Simulation summary

LaSc<sub>2</sub>NbS<sub>6</sub> (P-1) | r2SCAN+rVV10 | volume: 23.0 Å³ per atom
CoZn<sub>2</sub>Sn (P4<sub>2</sub>/mnm) | PBEsol | net moment: 0.00 μB per atom
Bi<sub>7</sub>AlO<sub>6</sub>(BO<sub>3</sub>)<sub>4</sub> (P-3), NM calculation | r2SCAN+rVV10 | energy of formation: -1.85 eV per atom
MgNi<sub>3</sub>Pd<sub>4</sub> (P4/mmm) | r2SCAN | volume: 13.4 Å³ per atom
Ag<sub>2</sub>CdSnTe<sub>2</sub>Se<sub>2</sub> (Fmm2) | HSEsol | net moment: 0.00 μB per atom
YScMnNiIr (P2<sub>1</sub>/m) | r2SCAN | calculated band gap: 0.00 eV
NiSe4 (I4/mmm) | r2SCAN+rVV10 | volume: 23.9 Å³ per atom
FeRu<sub>2</sub> (Cmcm) | r2SCAN | volume: 13.0 Å³ per atom
PdGa<sub>2</sub>Se<sub>4</sub> (Fd-3m) | r2SCAN+rVV10 | volume: 21.6 Å³ per atom
Rh<sub>7</sub>IrAl<sub>8</sub> (R3m) | r2SCAN | bulk modulus: 197 GPa
half-Heusler VNiSb (111) surface | r2SCAN+rVV10 | surface energy: 1.63 J/m²
LiCdBi (Pnma), (100) surface | r2SCAN+rVV10 | work function: 3.76 eV
W<sub>5</sub>AuBi (P3m1) | r2SCAN | volume: 18.8 Å³ per atom
AgNiFeSnO5 (Pmn21) | r2SCAN+U | bulk modulus: 161 GPa
PO2 (R3m) | r2SCAN+rVV10 | energy of formation: -1.93 eV per atom
TiWN2 (Imm2) | r2SCAN | energy of formation: -1.15 eV per atom
In<sub>2</sub>SbTe<sub>2</sub> (C2/m) | r2SCAN+rVV10 | calculated least direct gap: 0.91 eV
Co<sub>2</sub>Mo<sub>5</sub>N<sub>8</sub> (P2/c) | r2SCAN | volume: 10.2 Å³ per atom
TiCo7 (Fm-3m) | r2SCAN | largest atomic moment: 2.05 μB | magnetisation: 1.36 T | size of the spin polarisation at Fermi level: 71 % | lead of parallel spins over the best other order: 123 meV per magnetic atom
YSc<sub>4</sub>N<sub>5</sub> (C2/m) | r2SCAN | volume: 12.0 Å³ per atom
TiSi<sub>2</sub>O<sub>5</sub> (P-1) | r2SCAN+U | energy of formation: -2.98 eV per atom
Sr<sub>8</sub>Co<sub>3</sub>MnGa<sub>4</sub>As<sub>4</sub>O<sub>12</sub> (P-42m), double counting: following, bands: r2scan, kelvin: 600 | r2SCAN+DMFT at 600 K, paramagnetic (remark: with its metals' d counts shifted unequally) | mass enhancement by DMFT: 1.37 | electronic heat capacity coefficient γ by DMFT, per formula unit: 22.0 mJ/(mol K²)
CaPbSb<sub>2</sub>O<sub>8</sub> (P-1) | HSE06 | calculated least direct gap: 2.09 eV
CoAl<sub>2</sub>Se<sub>4</sub> (P2<sub>1</sub>/c) | r2SCAN+rVV10 | calculated band gap: 1.36 eV